interfacial N dangling bond backed by two Si and one Ga, with F added, in Si3N4 on the polar faces of GaN, 1.1 Å into amorphous Si3N4 from interface 1 (Ga face, (0001), of GaN)
functional: r²SCAN
remark: one site in one model; the site was built around H, so may be tight; a lower structure may be missing; the passivant doesn't stay bonded at the defect; the defect moves or rebonds away from this site; not checked against measurements
binding energy (positive if bound) relative to a free F atom (charge -1 before and after): 2.53 eV
binding energy (positive if bound) relative to a free F atom (Fermi level at the VBM of GaN): 0.89 eV
binding energy (positive if bound) relative to a free F atom (Fermi level at mid-gap of GaN): 2.54 eV
binding energy (positive if bound) relative to a free F atom (Fermi level at the CBM of GaN): 3.72 eV